Calculated properties

h-BN-like Zn0.67Mg0.33O with 4.17% Be substitution on the cation sublattice, layers constrained to be planar, stress-free, Zn30Mg16Be2O48 SQS supercell, one configuration
functional: r²SCAN
remark: not checked against measurements
a: 3.411 Å
cell parameter c: 4.380 Å

Ge (P63/mmc), hexagonal-diamond structure
functional: r²SCAN
lattice constant a: 4.000 Å
cell parameter along the c axis: 6.609 Å

layered hexagonal ZnO with Al donors on 4.17% of the cation sublattice and compensating metal-site vacancies on 2.08% of it, flat layers imposed, stress-free, Zn45Al2O48 SQS supercell, one configuration
functional: LDA
a: 3.363 Å
cell parameter c: 4.404 Å

Cd-doped wurtzite ZnS with Cd on 4.17% of cation sites, stress-free, Zn46Cd2S48 SQS supercell, one configuration
functional: LDA
remark: not checked against measurements
a: 3.752 Å
cell parameter c: 6.164 Å

layered hexagonal AlN co-doped with 16.7 cat% Mg and 16.7 cat% Ti, held flat, in-plane lattice fixed to that of wurtzite (0001) at -3% biaxial strain, one Al32Mg8Ti8N48 special quasirandom structure
functional: r²SCAN
remark: not checked against measurements
a: 3.094 Å
cell parameter c: 4.598 Å

polar orthorhombic (Pca21) HfO2 with La on 6.25% of the cation sites and V on 6.25% of the cation sites, stress-free, one quasi-random Hf28La2V2O64 cell
functional: PBEsol
remark: not checked against measurements
a: 5.285 Å
cell length b: 5.042 Å
cell parameter c: 5.082 Å

h-BN-like GaN with 8.33% In substitution on the cation sublattice, layers constrained to be planar, in-plane lattice fixed to that of wurtzite (0001) at +1% biaxial strain, one Ga44In4N48 special quasirandom structure
functional: LDA
remark: not checked against measurements
a: 3.214 Å
cell parameter c: 4.969 Å

wurtzite Al0.67Sc0.33N with As on 8.33% of the anion sites, stress-free, one quasi-random Al32Sc16N44As4 cell
functional: r2SCAN+rVV10
remark: not checked against measurements
a: 3.322 Å
cell parameter c: 5.124 Å